Calculated properties

The point defect Ru_Ti in rutile titania (total magnetic moment 1 μB for q = +3 and 2 μB for q = +2) was studied in DD-r2SCAN (remark: depends on the cell's size), where its ΔQ (+3/+2) equals 1.88 amu^½ Å and its largest shift in atomic position between the relaxed +3 and +2 charge states equals 0.10 Å.
an O vacancy near the interface of SiO2 on the polar faces of 4H-SiC (model 3) (4.4 Å into the amorphous SiO2 from interface 2, the C face, (000-1), of 4H-SiC against SiO2, at a site bonded to 2 Si) was studied in HSE06 (remark: one site in one model; one charge is only metastable; this method missed its lab check; includes rebonding), where its ΔQ (+2/0) equals 9.4 amu^½ Å.
Within r²SCAN, the point defect Mg_Al in α-aluminium oxide (total magnetic moment 1 μB for q = 0 and 0 μB for q = -1) (remark: depends on the cell's size) is found to have a ΔQ (0/-1) of 0.31 amu^½ Å and a largest shift in atomic position between the relaxed 0 and -1 charge states of 0.02 Å.
Within HISS, the point defect Co_Al in AlN (aluminium nitride) (total magnetic moment 3 μB for q = -1 and 2 μB for q = -2) is found to have a ΔQ (-1/-2) of 0.95 amu^½ Å and a largest shift in atomic position between the relaxed -1 and -2 charge states of 0.13 Å.
P_Ge-Bi_Ge in Ge (germanium) (total magnetic moment 1 μB for q = +1 and 0 μB for q = 0) was studied in r²SCAN (remark: one charge is never the lowest (negative U); it has rearranged away from the named sites), where its ΔQ (+1/0) equals 6.67 amu^½ Å and its largest shift in atomic position between the relaxed +1 and 0 charge states equals 0.79 Å.
Cr on Cd's site in zinc-blende CdTe (space group F-43m) (net spin 3 μB at charge +1 and 4 μB at charge 0) was studied in HSE06, where its ΔQ (+1/0) equals 4.48 amu^½ Å and its largest shift in atomic position between the relaxed +1 and 0 charge states equals 0.17 Å.
Within HSE06, interstitial O near the interface of amorphous SiO2 on amorphous InGaZnO4 (4.7 Å into the amorphous InGaZnO4 from interface 1, bonded to 1 Ga + 1 In + 1 O at charge +2, bonded to 2 Ga + 2 In at charge -2) (remark: one site in one model; the glass itself may hold the carrier; includes a wider rearrangement of the stack; the defect moves or rebonds away from this site; not converged with the cell's size; this method missed its lab check; includes rebonding) is found to have a ΔQ (0/-2) of 22.5 amu^½ Å.
Cr_i-Al_Si in Si (elemental silicon) (total magnetic moment 4 μB for q = +1 and 5 μB for q = 0) was studied in HISS, where its ΔQ (+1/0) equals 1.07 amu^½ Å and its largest shift in atomic position between the relaxed +1 and 0 charge states equals 0.07 Å.
A vacancy of Be in wurtzite BeO (space group P63mc) (net spin 2 μB at charge 0 and 1 μB at charge -1) was studied in r²SCAN, where its ΔQ (0/-1) equals 0.52 amu^½ Å and its largest shift in atomic position between the relaxed 0 and -1 charge states equals 0.05 Å.
V_O-Al_Ga in β-gallia (O site: 3-fold Ga coordination, mean distance 1.91 Å, Ga site: 6-fold O coordination, mean distance 2.00 Å, net moment 0 μB (q = +2) and 1 μB (q = +1), metastable geometry for q = +2) was studied in HISS (remark: one charge is never the lowest (negative U); the pair isn't bound at some charges), where its ΔQ (+2/+1) equals 7.98 amu^½ Å and its largest shift in atomic position between the relaxed +2 and +1 charge states equals 0.90 Å.
N on O's site near the interface of amorphous Al2O3 on amorphous In3GaZn2O8 (0.1 Å into the amorphous In3GaZn2O8 from interface 1, at a site bonded to 1 Al + 1 Ga + 1 In) was studied in HSE06 (remark: one site in one model; includes a wider rearrangement of the stack; not converged with the cell's size; an unsure charge correction; its depth differs with its charge; this method missed its lab check; includes rebonding), where its ΔQ (+5/+4) equals 10.2 amu^½ Å.
Within HSE06+D3(BJ), interstitial O near the interface of amorphous SiO2 on monolayer MoS2 (7.8 Å into the amorphous SiO2 from interface 2, bonded to 1 O + 1 Si at charge 0, bonded to 2 Si at charge -2) (remark: one site in one model; a metastable level; this method missed its lab check; includes rebonding) is found to have a ΔQ (0/-1) of 13.6 amu^½ Å.
Within HSE06, Si_N-B_Si in β-trisilicon tetranitride (at the N site with 3 Si neighbors (average distance 1.73 Å), spin moment 0 μB in the +2 charge state and 1 μB in the +1 charge state) is found to have a ΔQ (+2/+1) of 2.83 amu^½ Å and a largest shift in atomic position between the relaxed +2 and +1 charge states of 0.32 Å.
The point defect Pd_In in InP (indium(III) phosphide) (total magnetic moment 2 μB for q = +1 and 3 μB for q = 0) was studied in HSE06 (remark: the same atoms are lower as another defect; the spin is unsure), where its ΔQ (+1/0) equals 1.88 amu^½ Å and its largest shift in atomic position between the relaxed +1 and 0 charge states equals 0.09 Å.
The point defect As_O in ZnO (zinc(II) oxide) (total magnetic moment 2 μB for q = +1 and 1 μB for q = 0) was studied in r²SCAN, where its ΔQ (+1/0) equals 2.43 amu^½ Å and its largest shift in atomic position between the relaxed +1 and 0 charge states equals 0.13 Å.
Within HISS, Ge on Al's site in zinc-blende AlAs (space group F-43m) (net spin 0 μB at charge +1 and 1 μB at charge 0) is found to have a ΔQ (+1/0) of 1.79 amu^½ Å and a largest shift in atomic position between the relaxed +1 and 0 charge states of 0.09 Å.
Within HSE06, nitrogen interstitial close to the amorphous Al2O3/amorphous InGaZnO4 interface (1.1 Å into the amorphous InGaZnO4 from interface 1, bonded to 1 Ga + 2 O at charge +3, bonded to 1 Al + 1 Ga + 1 O + 1 Zn at charge -1) (remark: one site in one model; the glass itself may hold the carrier; a lower electronic state wasn't relaxed; not converged with the cell's size; this method missed its lab check; includes rebonding) is found to have a ΔQ (+3/+1) of 20.2 amu^½ Å.
Within DD-r2SCAN, the point defect V_Zr in ZrSiO4 (zirconium orthosilicate) (space group I4_1/amd, #141) (total magnetic moment 0 μB for q = 0 and 1 μB for q = -1, metastable configuration at q = -1) (remark: one charge is never the lowest (negative U)) is found to have a ΔQ (0/-1) of 4.80 amu^½ Å and a largest shift in atomic position between the relaxed 0 and -1 charge states of 0.58 Å.
Within DD-r2SCAN, V_O-Si_Hf in monoclinic hafnium dioxide (space group P2_1/c, #14) (at the O site with 3 Hf neighbors (average distance 2.08 Å), spin moment 0 μB in the 0 charge state and 1 μB in the -1 charge state) is found to have a ΔQ (0/-1) of 5.50 amu^½ Å and a largest shift in atomic position between the relaxed 0 and -1 charge states of 0.64 Å.
The point defect Tc_Zr in monoclinic zirconium oxide (total magnetic moment 2 μB for q = -3 and 1 μB for q = -4, metastable configuration at q = -4) was studied in HISS (remark: one charge is never the lowest (negative U); the spin is unsure; one charge would lose its carrier to a band), where its ΔQ (-3/-4) equals 3.77 amu^½ Å and its largest shift in atomic position between the relaxed -3 and -4 charge states equals 0.27 Å.
Within HSE06, interstitial H near the interface of Hf0.5Zr0.5O2/SiO2 on Si(001) (0.7 Å into the amorphous SiO2 from interface 2, the first interface of SiO2 with Hf0.5Zr0.5O2, bonded to 1 O at charge +1, bonded to 1 Hf at charge -1) (remark: one site in one model; one charge is only metastable; the H stays a proton, with its electrons on the stack's own atoms; its depth differs with its charge; this method missed its lab check; includes rebonding) is found to have a ΔQ (0/-1) of 15.6 amu^½ Å.
Within HSE06, substitutional Si on an Al site near the amorphous Al2O3/amorphous SiO2 interface (d = 1.0 Å from interface 2 into a-Al2O3, local coordination 4 × O) (remark: one site in one model; one charge is only metastable; the glass itself may hold the carrier; this method missed its lab check; includes rebonding) is found to have a ΔQ (+1/-1) of 12.1 amu^½ Å.
Within HISS, Sb on Hf's site in HfZrO4 (space group Pc) (net spin 0 μB at charge -3 and 1 μB at charge -4, in a metastable form at charge -4) (remark: one charge is never the lowest (negative U); the same atoms are lower as another defect) is found to have a ΔQ (-3/-4) of 4.22 amu^½ Å and a largest shift in atomic position between the relaxed -3 and -4 charge states of 0.27 Å.
Within HSE06, oxygen interstitial close to the amorphous HfO2/amorphous InGaZnO4 interface (interface 1, 0.7 Å into a-InGaZnO4, charge +1: bonded to 1 In + 1 O, charge -2: bonded to 1 Ga + 1 In + 1 Zn) (remark: one site in one model; one charge is only metastable; the glass itself may hold the carrier; the defect moves or rebonds away from this site; its depth differs with its charge; this method missed its lab check; includes rebonding) is found to have a ΔQ (0/-1) of 15.0 amu^½ Å.